Simulation summary

* ZrPtIn5 [#123]: r²SCAN mean Bader basin volume (Zr) 17.6 Å³, mean Bader basin volume (Pt) 24.3 Å³, mean Bader basin volume (In) 22.7 Å³
* Ca4Pt2Zn3 [#12]: r²SCAN mean Bader basin volume (Ca) 17.0 Å³, mean Bader basin volume (Pt) 32.1 Å³, mean Bader basin volume (Zn) 26.8 Å³
* Pd12Au6Sb [#148]: r²SCAN mean Bader basin volume (Pd) 15.2 Å³, mean Bader basin volume (Au) 17.2 Å³, mean Bader basin volume (Sb) 16.5 Å³
* Zr3(AsO4)4(O2)2 [P-1]: r²SCAN mean Bader basin volume (Zr) 10.4 Å³, mean Bader basin volume (As) 7.7 Å³, mean Bader basin volume (O) 17.4 Å³
* NbRhAuZn [#99]: r²SCAN mean Bader basin volume (Nb) 13.8 Å³, mean Bader basin volume (Rh) 17.0 Å³, mean Bader basin volume (Au) 19.9 Å³, mean Bader basin volume (Zn) 11.2 Å³
* Ag2Cr3TaS8 [#53]: r²SCAN mean Bader basin volume (Ag) 20.8 Å³, mean Bader basin volume (Cr) 10.0 Å³, mean Bader basin volume (Ta) 12.0 Å³, mean Bader basin volume (S) 23.3 Å³
* CeRuAsO [#129]: r²SCAN mean Bader basin volume (Ce) 18.1 Å³, mean Bader basin volume (Ru) 17.6 Å³, mean Bader basin volume (As) 20.3 Å³, mean Bader basin volume (O) 12.7 Å³
* C5H4BrClCuN [#14]: r2SCAN+rVV10 mean Bader basin volume (N) 13.3 Å³, mean Bader basin volume (H) 6.3 Å³, mean Bader basin volume (Cu) 13.8 Å³, mean Bader basin volume (C) 10.3 Å³, mean Bader basin volume (Br) 31.9 Å³, mean Bader basin volume (Cl) 30.4 Å³
* La3ScMg2 [#123]: r²SCAN mean Bader basin volume (La) 32.8 Å³, mean Bader basin volume (Sc) 32.5 Å³, mean Bader basin volume (Mg) 29.1 Å³
* RbCuCl3 [#15]: r2SCAN+U mean Bader basin volume (Rb) 28.6 Å³, mean Bader basin volume (Cu) 10.8 Å³, mean Bader basin volume (Cl) 30.0 Å³
* Ca4Mg2Ag5 [Ibam]: r²SCAN mean Bader basin volume (Ca) 15.5 Å³, mean Bader basin volume (Mg) 8.8 Å³, mean Bader basin volume (Ag) 36.9 Å³
* PdAgAl2 [Fm-3m]: r²SCAN mean Bader basin volume (Pd) 23.3 Å³, mean Bader basin volume (Ag) 20.5 Å³, mean Bader basin volume (Al) 8.1 Å³
* Ta2NiGe [#11]: r²SCAN mean Bader basin volume (Ta) 15.0 Å³, mean Bader basin volume (Ni) 14.2 Å³, mean Bader basin volume (Ge) 17.0 Å³
* BaPt2Ga [R-3m]: r²SCAN mean Bader basin volume (Ba) 27.3 Å³, mean Bader basin volume (Pt) 25.7 Å³, mean Bader basin volume (Ga) 16.1 Å³
* LaRhAl4 [#51]: r²SCAN mean Bader basin volume (La) 23.1 Å³, mean Bader basin volume (Rh) 35.6 Å³, mean Bader basin volume (Al) 14.0 Å³
* BaMgO2 [#129]: r²SCAN mean Bader basin volume (Ba) 23.6 Å³, mean Bader basin volume (Mg) 4.7 Å³, mean Bader basin volume (O) 16.0 Å³